## Zn3HgSe2Te2 in P3m1, #156, -1.5% (0001) biaxial strain
Stillinger-Weber (force field) results
strain-induced change in total energy: 4.482 meV per atom
half-trace of the in-plane stress tensor (compression negative): -1.891 GPa